First-principles data

Compound  Case  Theory  Remark  Result
the reaction 3 RuSi(s) + Ru(acac)2(CO)2(g) → 3 SiO2(s) + 4 Ru(s) + 17/2 C(s) + 7/2 CH4(g)  acac: acetylacetonate  rev-vdW-DF2  this method missed its lab check, putting depositions too far uphill  electronic contribution to the reaction energy -14.03 eV; Gibbs free energy change at 200 °C for gaseous reactants and products each at 1 bar -14.71 eV; Gibbs free energy change at 300 °C for gaseous reactants and products each at 1 bar -14.82 eV; Gibbs free energy change at 400 °C for gaseous reactants and products each at 1 bar -14.90 eV
surface reaction AlH<sub>2</sub>Cl_ads → AlH<sub>2</sub>_ads + Cl_ads on IrAl(110), Al/Ir termination  -  r2SCAN+rVV10//rev-vdW-DF2  the same calculation in rev-vdW-DF2 missed its lab check; a bond is so stretched that an adsorbate may be little more than its pieces  intrinsic activation energy of the surface step, from the adsorbed reactant 1.00 eV